First-principles data

Compound & System & Functional & Remark & Stable charge state across the In₀.₅Ga₀.₅As band gap [e] \\
\hline
missing O atom near the interface of Al₂O₃ on In₀.₅Ga₀.₅As(001) terminated by cations & 4.5 Å into the amorphous Al2O3 from interface 2, the lower cation-terminated (001) face of In0.5Ga0.5As against Al2O3, at a site bonded to 3 Al & TASK & one site in one model; shallow levels aren't counted; a lower structure may be missing & 2 \\